Computed values

CdAlSbTe [Pmm2] by r²SCAN → mass density 5.01 g/cm3, ΔE vs. competing phases 67 meV per atom, cohesive energy Ec 2.72 eV/atom
Mn₃Pd₇ [C2/m], (111) face by r²SCAN → γ_surf 1.79 J/m^2
Al₂BiSb [I4̄2d] by r²SCAN+rVV10 → formation energy per atom -0.10 eV/atom
CaCdPb [P6̄2m], (101̄1) face by r²SCAN → γ_surf 0.69 J/m^2